Computed values

formula & space group & system & theory & remark & result \\
\hline
CoAl & Pm-3m & free-standing 0.41 nm thick (111) film, 5 atomic layers, both faces Al-terminated, 300 K, current along [10-1] & RPBE on rescaled PBEsol geometries & not checked against measurements & ballistic conductance divided by width (G$_b$/W) 4.85 G₀/nm; area-specific ballistic conductance G$_{bal}$/A 0.907 ×10¹⁵ S/m²; ballistic G/A as a fraction of the bulk value 2.17; (σ/τ)/(σ/τ)_bulk at equal constant τ 1.20 \\
cobalt disilicide & Fm$\bar{3}$m & freestanding 0.61-nm-thick (111)-oriented thin film, 6 atomic layers thick, terminated on each side by Si 0.77 Å above the next Co plane before relaxation, ordered top-side F adsorption at 8.2×10¹⁴ atoms/cm², [10$\bar{1}$] transport at 300 K & r²SCAN & not checked against measurements & ballistic conductance divided by width (G$_b$/W) 4.16 G₀/nm; area-specific ballistic conductance G$_{bal}$/A 0.526 ×10¹⁵ S/m²; ballistic G/A as a fraction of the bulk value 0.658; (σ/τ)/(σ/τ)_bulk at equal constant τ 0.634; ballistic conductance normalised by that of the bare film for the same transport direction 0.495 \\
Al & Fm-3m & free-standing 3.91 nm thick (111) film, 17 atomic layers, 300 K, current along [1-21] & PBEsol on rescaled r²SCAN geometries & not checked against measurements & conductance per unit width in the ballistic limit (Fermi energy shifted by -0.2 eV) 62.6 G₀/nm; conductance per unit width in the ballistic limit (Fermi energy shifted by -0.1 eV) 62.1 G₀/nm; conductance per unit width in the ballistic limit (Fermi energy shifted by +0.1 eV) 63.0 G₀/nm; conductance per unit width in the ballistic limit (Fermi energy shifted by +0.2 eV) 63.2 G₀/nm \\
moly disilicide & I4/mmm & freestanding 1.36-nm-thick (110)-oriented thin film, 6 ML, T = 300 K, I ∥ [1$\bar{1}$$\bar{1}$] & PBEsol + non-self-consistent spin-orbit coupling on rescaled r²SCAN geometries & not checked against measurements & conductance per unit width in the ballistic limit (Fermi energy shifted by -0.2 eV) 6.08 G₀/nm; conductance per unit width in the ballistic limit (Fermi energy shifted by -0.1 eV) 5.23 G₀/nm; conductance per unit width in the ballistic limit (Fermi energy shifted by +0.1 eV) 6.26 G₀/nm; conductance per unit width in the ballistic limit (Fermi energy shifted by +0.2 eV) 6.42 G₀/nm \\
ruthenium monoaluminide & Pm$\bar{3}$m & freestanding 2.95-nm-thick (110)-oriented thin film, slab of 14 atomic layers, ordered O adlayer (7.9 atoms/nm²) on the top surface, 300 K, transport along [1$\bar{1}$0] & r²SCAN & not checked against measurements; magnetic here, unlike the bulk, perhaps spuriously; functionals differ widely on its moments & ballistic conductance divided by width (G$_b$/W) 31.6 G₀/nm; area-specific ballistic conductance G$_{bal}$/A 0.828 ×10¹⁵ S/m²; ballistic G/A as a fraction of the bulk value 0.608; (σ/τ)/(σ/τ)_bulk at equal constant τ 0.469; ratio of majority-spin to total ballistic conductance 48 %; ballistic conductance normalised by that of the bare film for the same transport direction 0.897 \\
NiAl & Pm-3m & free-standing 0.61 nm thick (110) film, 3 atomic layers, with 8.6 O atoms/nm² adsorbed in an ordered layer on the top face, 300 K, current along [001] & RPBE on rescaled r²SCAN geometries & not checked against measurements & conductance per unit width in the ballistic limit (Fermi energy shifted by -0.2 eV) 6.48 G₀/nm; conductance per unit width in the ballistic limit (Fermi energy shifted by -0.1 eV) 6.59 G₀/nm; conductance per unit width in the ballistic limit (Fermi energy shifted by +0.1 eV) 5.12 G₀/nm; conductance per unit width in the ballistic limit (Fermi energy shifted by +0.2 eV) 4.46 G₀/nm \\
Rh & Fm-3m & free-standing 0.76 nm thick (100) film, 4 atomic layers, with 6.9 Cl atoms/nm² adsorbed in an ordered layer on the top face, 300 K, current along [001] & r²SCAN & not checked against measurements & conductance per unit width in the ballistic limit (Fermi energy shifted by -0.2 eV) 17.0 G₀/nm; conductance per unit width in the ballistic limit (Fermi energy shifted by -0.1 eV) 16.0 G₀/nm; conductance per unit width in the ballistic limit (Fermi energy shifted by +0.1 eV) 13.6 G₀/nm; conductance per unit width in the ballistic limit (Fermi energy shifted by +0.2 eV) 13.2 G₀/nm \\
scandium trialuminide & Pm$\bar{3}$m & freestanding 1.02-nm-thick (100)-oriented thin film, 5 atomic planes, Al termination on each side, ordered N adsorption on the top surface at 6 atoms nm⁻², [010] transport at 300 K & PBEsol on rescaled r²SCAN geometries & not checked against measurements & conductance per unit width in the ballistic limit (Fermi energy shifted by -0.2 eV) 7.38 G₀/nm; conductance per unit width in the ballistic limit (Fermi energy shifted by -0.1 eV) 6.95 G₀/nm; conductance per unit width in the ballistic limit (Fermi energy shifted by +0.1 eV) 5.28 G₀/nm; conductance per unit width in the ballistic limit (Fermi energy shifted by +0.2 eV) 5.00 G₀/nm \\
trimolybdenum silicide & Pm$\bar{3}$n & freestanding 0.46-nm-thick (111)-oriented thin film, 7 atomic layers thick, Si-terminated top and bottom, current in the [10$\bar{1}$] direction at 300 K & PBEsol on rescaled r²SCAN geometries & not checked against measurements & conductance per unit width in the ballistic limit (Fermi energy shifted by -0.2 eV) 1.31 G₀/nm; conductance per unit width in the ballistic limit (Fermi energy shifted by -0.1 eV) 2.00 G₀/nm; conductance per unit width in the ballistic limit (Fermi energy shifted by +0.1 eV) 2.50 G₀/nm; conductance per unit width in the ballistic limit (Fermi energy shifted by +0.2 eV) 1.74 G₀/nm \\
niobium monoarsenide & I4$_1$md & freestanding 1.13-nm-thick (112)-oriented thin film, thickness: 10 atomic layers, surfaces: nonequivalent, top termination: Nb, temperature: 300 K, current direction: [1$\bar{1}$0] & RPBE on rescaled r²SCAN geometries & not checked against measurements; functionals differ widely on its moments & conductance per unit width in the ballistic limit (Fermi energy shifted by -0.2 eV) 1.48 G₀/nm; conductance per unit width in the ballistic limit (Fermi energy shifted by -0.1 eV) 1.88 G₀/nm; conductance per unit width in the ballistic limit (Fermi energy shifted by +0.1 eV) 2.26 G₀/nm; conductance per unit width in the ballistic limit (Fermi energy shifted by +0.2 eV) 2.88 G₀/nm \\
ruthenium monosilicide & Pm$\bar{3}$m & freestanding 0.41-nm-thick (110)-oriented thin film, 2 ML, T = 300 K, I ∥ [001] & PBEsol on rescaled r²SCAN geometries & not checked against measurements & conductance per unit width in the ballistic limit (Fermi energy shifted by -0.2 eV) 5.58 G₀/nm; conductance per unit width in the ballistic limit (Fermi energy shifted by -0.1 eV) 5.33 G₀/nm; conductance per unit width in the ballistic limit (Fermi energy shifted by +0.1 eV) 5.24 G₀/nm; conductance per unit width in the ballistic limit (Fermi energy shifted by +0.2 eV) 4.96 G₀/nm \\
copper dialuminide & I4/mcm & freestanding 1.1-nm-thick (100)-oriented thin film, [010] transport at 300 K, 11-atomic-layer slab with two Al-terminated surfaces, each cleaved 1.09 Å above the underlying Al layer & RPBE on rescaled r²SCAN geometries & not checked against measurements & ballistic conductance divided by width (G$_b$/W) 12.7 G₀/nm; area-specific ballistic conductance G$_{bal}$/A 0.881 ×10¹⁵ S/m²; ballistic G/A as a fraction of the bulk value 0.934; (σ/τ)/(σ/τ)_bulk at equal constant τ 0.787 \\
elemental tantalum & Im$\bar{3}$m & freestanding 0.5-nm-thick (100)-oriented thin film, 3 ML, T = 300 K, I ∥ [001] & PBEsol + non-self-consistent spin-orbit coupling on rescaled r²SCAN geometries & not checked against measurements & ballistic conductance divided by width (G$_b$/W) 6.32 G₀/nm; area-specific ballistic conductance G$_{bal}$/A 0.995 ×10¹⁵ S/m²; ballistic G/A as a fraction of the bulk value 0.534; (σ/τ)/(σ/τ)_bulk at equal constant τ 0.426 \\
elemental ruthenium & P6$_3$/mmc & freestanding 0.68-nm-thick (11$\bar{2}$0)-oriented thin film, 5 ML, T = 300 K, I ∥ [0001] & PBEsol + non-self-consistent spin-orbit coupling on rescaled r²SCAN geometries & not checked against measurements; functionals differ widely on its moments & conductance per unit width in the ballistic limit (Fermi energy shifted by -0.2 eV) 10.2 G₀/nm; conductance per unit width in the ballistic limit (Fermi energy shifted by -0.1 eV) 11.0 G₀/nm; conductance per unit width in the ballistic limit (Fermi energy shifted by +0.1 eV) 11.0 G₀/nm; conductance per unit width in the ballistic limit (Fermi energy shifted by +0.2 eV) 10.5 G₀/nm \\
molybdenum monophosphide & P$\bar{6}$m2 & freestanding 1.12-nm-thick (10$\bar{1}$0)-oriented thin film, thickness: 8 atomic layers, non-equivalent faces, top termination: P, top-side adsorbate: F (ordered, 9.7 atoms/nm²), T = 300 K, J ∥ [0001] & PBEsol on rescaled r²SCAN geometries & not checked against measurements & conductance per unit width in the ballistic limit (Fermi energy shifted by -0.2 eV) 10.4 G₀/nm; conductance per unit width in the ballistic limit (Fermi energy shifted by -0.1 eV) 8.12 G₀/nm; conductance per unit width in the ballistic limit (Fermi energy shifted by +0.1 eV) 7.83 G₀/nm; conductance per unit width in the ballistic limit (Fermi energy shifted by +0.2 eV) 8.20 G₀/nm \\
dimolybdenum nitride & I4$_1$/amd & freestanding 0.43-nm-thick (100)-oriented thin film, 2 ML, T = 300 K, I ∥ [010] & PBEsol + non-self-consistent spin-orbit coupling on rescaled r²SCAN geometries & not checked against measurements & conductance per unit width in the ballistic limit (Fermi energy shifted by -0.2 eV) 4.69 G₀/nm; conductance per unit width in the ballistic limit (Fermi energy shifted by -0.1 eV) 6.01 G₀/nm; conductance per unit width in the ballistic limit (Fermi energy shifted by +0.1 eV) 5.14 G₀/nm; conductance per unit width in the ballistic limit (Fermi energy shifted by +0.2 eV) 5.22 G₀/nm \\
tantalum monophosphide & I4$_1$md & freestanding 1.09-nm-thick (112)-oriented thin film, thickness: 10 atomic layers, surfaces: nonequivalent, top termination: Ta, temperature: 300 K, current direction: [1$\bar{1}$0] & PBEsol + non-self-consistent spin-orbit coupling on rescaled r²SCAN geometries & not checked against measurements; functionals differ widely on its moments & ballistic conductance divided by width (G$_b$/W) 3.51 G₀/nm; area-specific ballistic conductance G$_{bal}$/A 0.252 ×10¹⁵ S/m²; ballistic G/A as a fraction of the bulk value 6.59; (σ/τ)/(σ/τ)_bulk at equal constant τ 3.25 \\
tungsten silicide & I4/mmm & freestanding 1.14-nm-thick (110)-oriented thin film, 5 ML, T = 300 K, I ∥ [1$\bar{1}$0] & PBEsol + non-self-consistent spin-orbit coupling on rescaled r²SCAN geometries & not checked against measurements & ballistic conductance divided by width (G$_b$/W) 6.26 G₀/nm; area-specific ballistic conductance G$_{bal}$/A 0.427 ×10¹⁵ S/m²; ballistic G/A as a fraction of the bulk value 3.24; (σ/τ)/(σ/τ)_bulk at equal constant τ 1.55 \\
WC & P-6m2 & free-standing 1.17 nm thick (11-20) film, 8 atomic layers, 300 K, current along [1-100] & PBEsol on rescaled r²SCAN geometries & not checked against measurements; functionals differ widely on its moments & conductance per unit width in the ballistic limit (Fermi energy shifted by -0.2 eV) 4.70 G₀/nm; conductance per unit width in the ballistic limit (Fermi energy shifted by -0.1 eV) 4.53 G₀/nm; conductance per unit width in the ballistic limit (Fermi energy shifted by +0.1 eV) 6.23 G₀/nm; conductance per unit width in the ballistic limit (Fermi energy shifted by +0.2 eV) 6.15 G₀/nm \\
nickel monosilicide & Pnma & freestanding 0.84-nm-thick (001)-oriented thin film, 12 atomic layers thick, terminated on each side by Si 0.59 Å above the next Ni plane before relaxation, ordered top-side Cl adsorption at 5.9×10¹⁴ atoms/cm², [010] transport at 300 K & r²SCAN & not checked against measurements & conductance per unit width in the ballistic limit (Fermi energy shifted by -0.2 eV) 6.17 G₀/nm; conductance per unit width in the ballistic limit (Fermi energy shifted by -0.1 eV) 5.82 G₀/nm; conductance per unit width in the ballistic limit (Fermi energy shifted by +0.1 eV) 6.69 G₀/nm; conductance per unit width in the ballistic limit (Fermi energy shifted by +0.2 eV) 6.34 G₀/nm \\
NiSi2 & Fm-3m & free-standing 1.24 nm thick (111) film, 12 atomic layers, both faces Si-terminated and cut 0.78 Å above the next Ni layer, with 8 O atoms/nm² adsorbed in an ordered layer on the top face, 300 K, current along [1-21] & RPBE on rescaled r²SCAN geometries & not checked against measurements & ballistic conductance divided by width (G$_b$/W) 7.53 G₀/nm; area-specific ballistic conductance G$_{bal}$/A 0.461 ×10¹⁵ S/m²; ballistic G/A as a fraction of the bulk value 0.744; (σ/τ)/(σ/τ)_bulk at equal constant τ 0.563; ballistic conductance normalised by that of the bare film for the same transport direction 0.836 \\
titanium(III) nitride & Fm$\bar{3}$m & freestanding 0.75-nm-thick (110)-oriented thin film, 5 ML, T = 300 K, I ∥ [1$\bar{1}$0] & r²SCAN & not checked against measurements & ballistic conductance divided by width (G$_b$/W) 8.42 G₀/nm; area-specific ballistic conductance G$_{bal}$/A 0.871 ×10¹⁵ S/m²; ballistic G/A as a fraction of the bulk value 0.693; (σ/τ)/(σ/τ)_bulk at equal constant τ 0.458 \\
platinum & Fm$\bar{3}$m & freestanding 0.39-nm-thick (100)-oriented thin film, 2 ML, T = 300 K, I ∥ [011] & r²SCAN on rescaled PBEsol geometries & not checked against measurements & conductance per unit width in the ballistic limit (Fermi energy shifted by -0.2 eV) 5.88 G₀/nm; conductance per unit width in the ballistic limit (Fermi energy shifted by -0.1 eV) 6.66 G₀/nm; conductance per unit width in the ballistic limit (Fermi energy shifted by +0.1 eV) 8.92 G₀/nm; conductance per unit width in the ballistic limit (Fermi energy shifted by +0.2 eV) 8.54 G₀/nm \\
Ir & Fm-3m & free-standing 2.22 nm thick (111) film, 10 atomic layers, 300 K, current along [10-1] & PBEsol + non-self-consistent spin-orbit coupling on rescaled r²SCAN geometries & not checked against measurements & conductance per unit width in the ballistic limit (Fermi energy shifted by -0.2 eV) 48.4 G₀/nm; conductance per unit width in the ballistic limit (Fermi energy shifted by -0.1 eV) 48.3 G₀/nm; conductance per unit width in the ballistic limit (Fermi energy shifted by +0.1 eV) 47.3 G₀/nm; conductance per unit width in the ballistic limit (Fermi energy shifted by +0.2 eV) 46.5 G₀/nm \\
cobalt monosilicide & P2$_1$3 & freestanding 1.27-nm-thick (111)-oriented thin film, 20 atomic layers thick, inequivalent surfaces, Co termination on top, cleaved 0.71 Å above the next Si plane, current in the [10$\bar{1}$] direction at 300 K & RPBE on rescaled r²SCAN geometries & not checked against measurements; functionals differ widely on its moments & ballistic conductance divided by width (G$_b$/W) 2.54 G₀/nm; area-specific ballistic conductance G$_{bal}$/A 0.153 ×10¹⁵ S/m²; ballistic G/A as a fraction of the bulk value 2.03; (σ/τ)/(σ/τ)_bulk at equal constant τ 1.39; ratio of majority-spin to total ballistic conductance 34 % \\
IrSi & Pnma & free-standing 0.42 nm thick (101) film, 6 atomic layers, both faces Ir-terminated and cut 0.21 Å above the next Si layer, 300 K, current along [010] & PBEsol + non-self-consistent spin-orbit coupling on rescaled r²SCAN geometries & not checked against measurements; partly reconstructed from the ideal cut & ballistic conductance divided by width (G$_b$/W) 2.81 G₀/nm; area-specific ballistic conductance G$_{bal}$/A 0.525 ×10¹⁵ S/m²; ballistic G/A as a fraction of the bulk value 0.773; (σ/τ)/(σ/τ)_bulk at equal constant τ 0.724 \\
RhAl & Pm-3m & free-standing 1.94 nm thick (100) film, 13 atomic layers, both faces Al-terminated, 300 K, current along [011] & r²SCAN & not checked against measurements; magnetic here, unlike the bulk, perhaps spuriously & conductance per unit width in the ballistic limit (Fermi energy shifted by -0.2 eV) 11.6 G₀/nm; conductance per unit width in the ballistic limit (Fermi energy shifted by -0.1 eV) 12.3 G₀/nm; conductance per unit width in the ballistic limit (Fermi energy shifted by +0.1 eV) 13.9 G₀/nm; conductance per unit width in the ballistic limit (Fermi energy shifted by +0.2 eV) 15.0 G₀/nm \\
AlPt & P2$_1$3 & freestanding 1.72-nm-thick (110)-oriented thin film, 30 atomic layers thick, Al outermost and Al/Pt second on each side, 0.65 Å apart before relaxation, current in the [001] direction at 300 K & PBEsol + non-self-consistent spin-orbit coupling on rescaled r²SCAN geometries & not checked against measurements & conductance per unit width in the ballistic limit (Fermi energy shifted by -0.2 eV) 6.05 G₀/nm; conductance per unit width in the ballistic limit (Fermi energy shifted by -0.1 eV) 6.02 G₀/nm; conductance per unit width in the ballistic limit (Fermi energy shifted by +0.1 eV) 6.66 G₀/nm; conductance per unit width in the ballistic limit (Fermi energy shifted by +0.2 eV) 5.98 G₀/nm \\
titanium trialuminide & I4/mmm & freestanding 1.07-nm-thick (001)-oriented thin film, D022 structure, 5 atomic layers, both faces Al-terminated, 300 K, current along [010] & PBEsol on rescaled r²SCAN geometries & not checked against measurements & ballistic conductance divided by width (G$_b$/W) 5.77 G₀/nm; area-specific ballistic conductance G$_{bal}$/A 0.418 ×10¹⁵ S/m²; ballistic G/A as a fraction of the bulk value 0.761; (σ/τ)/(σ/τ)_bulk at equal constant τ 0.558 \\
tantalum(III) nitride & P$\bar{6}$m2 & freestanding 1.3-nm-thick (0001)-oriented thin film, 9 atomic layers thick, Ta-terminated top and bottom, current in the [1$\bar{1}$00] direction at 300 K & PBEsol + non-self-consistent spin-orbit coupling on rescaled r²SCAN geometries & not checked against measurements; functionals differ widely on its moments & conductance per unit width in the ballistic limit (Fermi energy shifted by -0.2 eV) 9.81 G₀/nm; conductance per unit width in the ballistic limit (Fermi energy shifted by -0.1 eV) 8.80 G₀/nm; conductance per unit width in the ballistic limit (Fermi energy shifted by +0.1 eV) 6.90 G₀/nm; conductance per unit width in the ballistic limit (Fermi energy shifted by +0.2 eV) 5.64 G₀/nm \\
molybdenum & Im$\bar{3}$m & freestanding 2.9-nm-thick (110)-oriented thin film, 13 ML, T = 300 K, I ∥ [001] & RPBE on rescaled r²SCAN geometries & not checked against measurements & conductance per unit width in the ballistic limit (Fermi energy shifted by -0.2 eV) 44.6 G₀/nm; conductance per unit width in the ballistic limit (Fermi energy shifted by -0.1 eV) 47.2 G₀/nm; conductance per unit width in the ballistic limit (Fermi energy shifted by +0.1 eV) 50.1 G₀/nm; conductance per unit width in the ballistic limit (Fermi energy shifted by +0.2 eV) 52.8 G₀/nm \\
metallic silver & Fm$\bar{3}$m & freestanding 1.23-nm-thick (100)-oriented thin film, 6 ML, T = 300 K, I ∥ [011] & PBEsol + non-self-consistent spin-orbit coupling on rescaled r²SCAN geometries & not checked against measurements & ballistic conductance divided by width (G$_b$/W) 13.6 G₀/nm; area-specific ballistic conductance G$_{bal}$/A 0.866 ×10¹⁵ S/m²; ballistic G/A as a fraction of the bulk value 0.937; (σ/τ)/(σ/τ)_bulk at equal constant τ 0.865 \\